First-principles data

According to MS-PBEl, TiAg4Cu5 in P3m1 (remark: doubtful: it includes the strain energy of another functional's geometry) has a formation energy from the elements of 0.12 eV atom⁻¹. According to rVV10, trigonal HfVS4 in P-3m1 has a formation energy from the elements of -1.28 eV atom⁻¹. According to GGA-PBEsol, tetragonal TaAg6Sb in P4/mmm has a formation energy from the elements of 0.27 eV atom⁻¹. According to r²SCAN, Sc4CoPd2Zn in R-3m has a formation energy from the elements of -0.61 eV atom⁻¹. At the r²SCAN level, tetragonal GaAl4P2As3 in I-4m2 shows a formation energy from the elements of -0.62 eV atom⁻¹. At the HSE level, tetragonal Cu9In2Ge in I4/mmm (I4/mmm-ordered, unlike-pair fraction 67%) (remark: doubtful: it includes the strain energy of another functional's geometry) shows a formation energy from the elements of -0.01 eV atom⁻¹. According to GGA-PBEsol, monoclinic Al2Te5 in C2/m has a formation energy from the elements of -0.06 eV atom⁻¹. At the PET-MAD-S 1.6 (machine-learned potential) level, rhombohedral Na5H4F in R-3m shows a formation energy from the elements of -0.81 eV atom⁻¹. At the r²SCAN level, orthorhombic NiAg5 in Cmmm shows a formation energy from the elements of 0.14 eV atom⁻¹. At the SevenNet-l3i5 (machine-learned potential) level, CeCoNiP2 in P4/nmm shows a formation energy from the elements of -1.08 eV atom⁻¹. According to GGA-PBEsol, tetragonal Mn5C3 in I4/mcm has a formation energy from the elements of -0.01 eV atom⁻¹. According to r²SCAN+D3(BJ), monoclinic C2H6Mg in P2_1/c has a formation energy from the elements of -0.16 eV atom⁻¹. At the r²SCAN level, cubic CsNbCl6 in F-43m shows a formation energy from the elements of -1.78 eV atom⁻¹. At the MACE-MPA-0 (machine-learned potential) level, orthorhombic Mn2Fe5Pt in Imm2 (remark: not the ground state) shows a formation energy from the elements of 0.06 eV atom⁻¹. According to r²SCAN, orthorhombic Hf5In3 in Cmmm has a formation energy from the elements of -0.18 eV atom⁻¹. At the PET-OMat-S+D3(BJ) (machine-learned potential) level, YCuTe2 in P-3m1 shows a formation energy from the elements of -0.83 eV atom⁻¹.